Simulation summary

ωB97M-V/SMD//B3LYP-D4 predicts that the 2nd intermediate of Si-Ge scission in SiGe wet etching (etchant HF, water solvent, cluster model Si(GeH3)(SiH3)(OH)-GeH3) (3 further explicit waters, etchant at 1 mol/L, associative path; at this point: with the bond broken and a new group on the center) has an intrinsic atomic orbital charge on the central Si of 1.13 e, an intrinsic atomic orbital charge on the leaving Ge of -0.32 e and a Si-F Wiberg bond order (new bond) of 0.59.

ωB97M-V/SMD//B3LYP-D4 predicts that the third transition state in the aqueous cleavage of the Si-Si bond of SiF3-SiF3 (a cluster model of silicon) by OH⁻ (3 further explicit waters, etchant at 1 mol/L, associative path; at this point: Si-O forms) (remark: the vibrations don't confirm a saddle) has an intrinsic atomic orbital charge on the central Si of 2.10 e, an intrinsic atomic orbital charge on the leaving Si of 0.96 e and a Si-O Wiberg bond order (forming bond) of 0.08.

ωB97M-V/SMD//B3LYP-D4 gives the fourth transition state in the aqueous cleavage of the Si-Sb bond of SiF3-SbH2 (a cluster model of antimony-doped silicon) by OH⁻ (3 further explicit waters, etchant at 1 mol/L, associative path; at this point: H transfer) an intrinsic atomic orbital charge on the central Si of 2.05 e and an intrinsic atomic orbital charge on the leaving Sb of -0.28 e.

ωB97M-V/SMD//B3LYP-D4 predicts that the third transition structure of water cleaving the Si-Ge bond of Si(OH)3-Ge(SiH3)3 (SiGe cluster model) in aqueous solution (3 further explicit waters, in pure water, associative path; at this point: H transfer) has an intrinsic atomic orbital charge on the central Si of 1.95 e and an intrinsic atomic orbital charge on the leaving Ge of -0.46 e.